{"formula": "Ta2Ni2H3 (tantalum nickel hydride)", "sg": "Cm", "xc": "DFT-r2SCAN", "theoretical density [g/cm³]": 12.36, "energy above the convex hull of competing phases [meV per atom]": 56, "cohesion energy [eV atom⁻¹]": 4.77, "DOS at EF [per eV per atom]": 0.39}